Computed values

Ba2MgF6 (P-3m1) by DFT (PBE) → electron effective mass 0.50 mₑ
SnC3O8 (C2) by WC → electron effective mass 0.70 mₑ
SnZnCdO4 (Pmma) by vdW-DF-cx → electron effective mass 0.14 mₑ
CTi2O6 (C2) by revPBE (remark: doubtful) → electron effective mass 1.96 mₑ
monoclinic sodium carbonate, (001)-plane biaxial strain: -1.5% by DFT (PBEsol) → electron effective mass 0.62 mₑ
pyrochlore Zr2Lu2O7 by r2SCAN meta-GGA → electron effective mass 0.60 mₑ
zinc-blende GaP (F-43m), +2% biaxial strain in the (110) plane, other dimensions held by PW91 → electron effective mass 0.08 mₑ; vs measured: GaP (F-43m): electron mass 0.25 m_e (n-type, cyclotron mass, B along [100], pulsed-field cyclotron resonance)
Ga2InScO6 (P-3m1) by DFT (PBE) → electron effective mass 0.31 mₑ
YScN2 (P3m1), constrained to the ScInN2 lattice by DFT (PBE) → electron effective mass 0.63 mₑ
elpasolite InKCs2F6 (Fm-3m), [110], [001] shear strain component = +3% by mBJ → electron effective mass 0.86 mₑ
GeSc2Te4 (R-3m) by rVV10 → electron effective mass 1.26 mₑ
ordered Sn0.5Ge0.5O2 (Cmmm), (010)-plane biaxial strain: +1.5% by DFT (PBE) (remark: doubtful: the gap is so narrow that the bands may be inverted) → electron effective mass 0.14 mₑ
ordered PbS0.125Se0.5Te0.375 (P3m1) by DFT-LDA → electron effective mass 0.41 mₑ
ZrHf2S6 (C2/m), (001)-plane biaxial strain: +3% by PBE+D3(BJ) (remark: doubtful) → electron effective mass 0.78 mₑ
AlIn2Cu3O6 (C2/m), +4.5% strain applied along the [001] axis by DFT (PBE) → electron effective mass 0.50 mₑ
TaInN2O (C2/m) by DFT (PBEsol) → electron effective mass 0.45 mₑ
bridgmanite (magnesium metasilicate), uniaxial [100] strain of +1.5%, laterally clamped by DFT-LDA → electron effective mass 0.44 mₑ
Zr3Si3N8 (R3) by DFT (PBEsol) → electron effective mass 1.08 mₑ
YAlBN3 (P3m1) by DFT (PBEsol) → electron effective mass 0.27 mₑ
PbGeSSe (Pmc2_1), (010)-plane biaxial strain: -1% by DFT-LDA (remark: doubtful) → electron effective mass 0.21 mₑ
Sn2Ge2Se3Te (Pm), +1.6% uniaxial strain along [010], other dimensions held by GLLB-SC → electron effective mass 0.32 mₑ
ZrHf2Pb3O9 (P4/mmm) by DFT (PBE) (remark: doubtful) → electron effective mass 0.28 mₑ
Ga5InN6 (P3m1) by TPSS → electron effective mass 0.11 mₑ
Mo2S3Se (P3m1), -3% uniaxial strain along [0001] by PBE+D2 → electron effective mass 0.56 mₑ